DFT results

formula  symmetry  theory  remark  result
BAl3P3As  Pm, no. 6  DFT (LDA)  -  directionally averaged hole effective mass (harmonic mean) 0.363 m_0; VRH shear modulus G 55.73 GPa; modulus of elasticity (Hill average) 139.7 GPa; polycrystalline Poisson's ratio ν (Hill average) 0.253; Vickers hardness HV from an empirical formula 8.415 GPa
MgHgSi2As4  I-4, no. 82  DFT (r2SCAN)  -  directionally averaged hole effective mass (harmonic mean) 0.232 m_0; VRH shear modulus G 33.73 GPa; modulus of elasticity (Hill average) 86.73 GPa; elastic stiffness constant C11 102.9 GPa; elastic stiffness constant C12 49.98 GPa
Rb2SeCl4Br2  I4/mmm, no. 139  DFT-PBEsol  -  directionally averaged hole effective mass (harmonic mean) 1.513 m_0; VRH shear modulus G 7.53 GPa; modulus of elasticity (Hill average) 19.07 GPa; elastic stiffness constant C11 24.18 GPa; elastic stiffness constant C12 6.53 GPa; elastic stiffness constant C13 10.27 GPa
Ga2AlTe3  C2/m, no. 12  DFT (LDA)  -  directionally averaged hole effective mass (harmonic mean) 0.526 m_0
RbTaOI2Br2  C2  HSE06+D3(BJ)  doubtful  directionally averaged hole effective mass (harmonic mean) 0.703 m_0
Ba3P2O2Se6  P-3m1, no. 164  DFT (r2SCAN)  doubtful  directionally averaged hole effective mass (harmonic mean) 0.657 m_0
Y3Tl3S3TeSe2  Cm, no. 8  hybrid DFT (HSE06)  -  directionally averaged hole effective mass (harmonic mean) 0.329 m_0
Cs2AuAs  Cmcm  DFT (r2SCAN)  -  directionally averaged hole effective mass (harmonic mean) 0.992 m_0
Ca3NF3  Pm-3m  r²SCAN+D3(BJ)  -  directionally averaged hole effective mass (harmonic mean) 0.675 m_0
HgZn5S3Se3  P3m1, no. 156  PBEsol+D3  -  directionally averaged hole effective mass (harmonic mean) 0.327 m_0
Cs2P2SO5  Imm2, no. 44  DFT (r2SCAN)  doubtful  directionally averaged hole effective mass (harmonic mean) 2.504 m_0
BSi2As  I-42d, no. 122  MS2  -  directionally averaged hole effective mass (harmonic mean) 0.287 m_0
Zn3SSeTe  Imm2, no. 44  DFT-PBEsol  -  directionally averaged hole effective mass (harmonic mean) 0.232 m_0; VRH shear modulus G 28.14 GPa; modulus of elasticity (Hill average) 73.47 GPa; polycrystalline Poisson's ratio ν (Hill average) 0.305; polycrystalline P-wave velocity 4.380 km s⁻¹
BaAuSeF  P4/nmm, no. 129  DFT (r2SCAN)  -  directionally averaged hole effective mass (harmonic mean) 0.613 m_0
BeHg3S4  I-42m  HLE16  -  directionally averaged hole effective mass (harmonic mean) 0.417 m_0
Mg2Cd2S3Se  R3m, no. 160  DFT (r2SCAN)  -  directionally averaged hole effective mass (harmonic mean) 0.488 m_0
YTl2InCl6  R3, no. 146  DFT-PBEsol  -  directionally averaged hole effective mass (harmonic mean) 0.926 m_0; VRH shear modulus G 3.80 GPa; modulus of elasticity (Hill average) 10.61 GPa; elastic stiffness constant C11 28.92 GPa; elastic stiffness constant C12 22.50 GPa
MgBeZn4S6  P3m1, no. 156  MS0  -  directionally averaged hole effective mass (harmonic mean) 0.573 m_0
LaThN2I  P21/m  mTASK  doubtful  directionally averaged hole effective mass (harmonic mean) 1.464 m_0
SrCa2In2As4  C2/m, no. 12  SOGGA11  -  directionally averaged hole effective mass (harmonic mean) 0.310 m_0
Mg4MoTeO10  Amm2, no. 38  GAM  -  directionally averaged hole effective mass (harmonic mean) 2.116 m_0; ω_max(Γ) of the simulation cell 805.2 cm⁻¹
Mo3S5Te  Cm, no. 8  r²SCAN+D3(BJ)  -  directionally averaged hole effective mass (harmonic mean) 0.857 m_0; VRH shear modulus G 35.97 GPa; modulus of elasticity (Hill average) 87.71 GPa; polycrystalline Poisson's ratio ν (Hill average) 0.219
Ba2CdSeO6  Fm-3m  SCAN  doubtful  directionally averaged hole effective mass (harmonic mean) 1.488 m_0
Ge2SnS2Te  P3m1, no. 156  r²SCAN+SOC  doubtful: the gap is so narrow that the bands may be inverted  directionally averaged hole effective mass (harmonic mean) 0.378 m_0